Calculated properties

| Crystal | Space group | Theory | net magnetic moment μ [μ_B/atom] |
|---|---|---|---|
| VPd₃ | Fmmm | PBEsol+SOC | 0.1 |
| PtPdNi₂ | Cmmm | r²SCAN | 0.6 |